Computed values

a Si dangling bond (backed by three C) with P in place of the Si near the interface of SiO2 on the polar faces of 4H-SiC, 0.8 Å into the 4H-SiC from interface 1, the Si face, (0001), of 4H-SiC against SiO2
functional: HISS
remark: one site in one model; the same calculation in HSE06 missed its lab check
E(+2/+1) − E_V in terms of the 4H-SiC valence band edge: 0.06 eV
E(+1/0) − E_V in terms of the 4H-SiC valence band edge: 1.17 eV

Mo(CO)5/Mo(110)
functional: rev-vdW-DF2
d_min(Mo_ads-Mo_surf): 2.62 Å
shortest C-Mo distance (adsorbate C, surface Mo): 2.07 Å
shortest O-Mo distance (adsorbate O, surface Mo): 2.10 Å
longest Mo-C bond length in the adsorbate: 2.62 Å
intramolecular Mo–O bond length of the adsorbed species: 2.28 Å
longest C-O bond length in the adsorbate: 1.36 Å

RuH2(PF3)4 adsorbed on Ru(0001) already carrying 5.7 CO adsorbates per square nanometre, slab area 1.59 × 10⁻¹⁴ cm² per cell
functional: rev-vdW-DF2
remark: it may split as it lands
longest Ru-H bond length in the adsorbate: 1.95 Å

SiCl3CH3 adsorbed on Ni(111)
functional: rev-vdW-DF2
remark: this method missed its lab check
surface binding energy of the adsorbate, E_b (negative if bound): -0.48 eV
formation energy ΔE_f with respect to gaseous CH4, SiH4, HCl and H2: -2.86 eV

CaAuBi (space group P63mc), r2SCAN structure
functional: GGA-PBEsol
remark: without dispersion, so weakly bound layers or chains may lie too far apart
ρλ along the a axis at constant λ: 93.7 ×10⁻¹⁶ Ω m²
(ρ₀λ)_c, constant mean free path: 154 ×10⁻¹⁶ Ω m²
resistivity scaling figure of merit ρλ (constant-λ approximation, from orientation-averaged σ): 108 ×10⁻¹⁶ Ω m²

monoclinic ZrO2 (P21/c) alloyed with Lu and Nb at 12.5% and 12.5% of the metal sites, respectively, zero pressure, one Zr24Lu4Nb4O64 SQS
functional: HSE06 on r²SCAN+rVV10 geometries
remark: not checked against measurements
ΔE vs. Pca2_1: -47.1 meV per formula unit

the reaction Ir(CH2CHCH2)* → Ir* + CH2CHCH2* on Si-terminated IrSi(011) (axes b < a < c)
functional: harmonic transition-state theory on RPBE//rev-vdW-DF2
remark: the surface itself rearranges; the barrier may be far too high, as the path may not begin at the reactant's lowest pose
log₁₀ of the forward rate constant k_f (s⁻¹) at 200 °C: -2.2
log₁₀ of the forward rate constant k_f (s⁻¹) at 300 °C: 0.5
log₁₀ of the forward rate constant k_f (s⁻¹) at 400 °C: 2.4
common logarithm of the rate constant of the back reaction in s⁻¹ per site, at 300 °C and unit coverages: 9.3

gas-phase reaction TeMe(OH) → TeMe + OH
functional: CCSD(T)//PBE0-D3(BJ)
remark: not checked against measurements; spin-orbit coupling is treated only roughly
reaction enthalpy for bond cleavage at 298 K: 258.1 kJ/mol

gaseous CrOBr3⁺, singlet, cation of: tribromooxochromium
functional: ωB97X-D3(BJ)
remark: a ground state's spin is unsure
chromium–oxygen distance: 1.496 Å
centre-to-ligand Cr–Br distance: 2.172 Å
smallest Br–Cr–Br bond angle: 110 °
maximum Br–Cr–Br valence angle: 111 °
smallest Br–Cr–O bond angle: 108 °
largest bromine–chromium–oxygen bond angle: 109 °

the reaction Sc(Cp)* → Sc* + (Cp)* on Al/Sc-terminated Al3Sc(111)
functional: rev-vdW-DF2
remark: a much lower path may exist; DFT didn't follow the whole path
d_TS(Sc-C), breaking bond: 4.45 Å
ν_imag of the transition state (magnitude, slab frozen): 52 cm⁻¹
net Bader charge on the adsorbate in the activated complex: 0.15 e
zero-point energy correction to the forward activation energy: -0.02 eV

the aqueous cleavage of the Si-N bond of Si(NH2)3-NHSiH3 (a cluster model of silicon nitride) by HCl, 3 further explicit waters, etchant at 1 mol/L, its parts already together, associative path
functional: PBE0-D3(BJ)/SMD//B3LYP-D4
remark: this method missed its lab check
complexation free energy at 25 °C (reactant complex minus separated reactants): -37.6 kJ/mol
free energy of the Si–Cl bond-forming transition state TS1 relative to the isolated reactants at 25 °C: 31.1 kJ/mol
free energy ΔG of the reaction intermediate referenced to infinitely separated reactants (adduct, 25 °C): 24.1 kJ/mol
Gibbs energy of the Si–N cleavage transition state (TS2) at 25 °C measured from the reactants at infinite separation: 32.8 kJ/mol
relative Gibbs energy of the post-reaction complex (25 °C, separated reactants as zero): -42.2 kJ/mol

native oxide of Co metal (wurtzite CoO(0001) model, 5.7 bridging OH groups per nm²), tricarbonyl(trimethylenemethane)ruthenium adsorbed on a full inhibitor layer of acetylacetone (enol) (bound by Hacac + OH* → C5H7O2* + H2O; 2.8 per nm²), 1.40 nm² of surface per supercell
functional: HSE06-D3(BJ)//r²SCAN+rVV10
remark: not checked against measurements
energy of molecular adsorption, with negative values meaning bound: -0.53 eV